Calculated properties

Compound & Space group & Case & Method & Remark & Result \\
\hline
tetragonal WO$_3$ & P4/ncc & Zn-for-W substitution, 1-in-8 replacement & GGA-PBEsol & doubtful: the cell isn't fully relaxed & net μ$_{spin}$ per cell 3.952 μ_B; largest local magnetic moment (spin contribution) 0.875 μ_B \\
ZrCa$_6$Se$_8$ & Fm-3m & neutral vacancy on the Se sublattice (5-fold site), calculated in a cell of 30 atoms & DFT-LDA & doubtful & net μ$_{spin}$ per cell 0.000 μ_B \\
CaIrO3-type MgSiO$_3$ & - & Ni-for-Mg substitution, 1-in-10 replacement & r2SCAN+rVV10 & - & net μ$_{spin}$ per cell 2 μ_B; largest local magnetic moment (spin contribution) 1.631 μ_B \\
MgZnGa2Al2O8 & Imm2 & neutral Mg-on-Ga antisite, 28-atom cell & GGA-PBEsol & - & net μ$_{spin}$ per cell 0.997 μ_B; largest local magnetic moment (spin contribution) 0.124 μ_B \\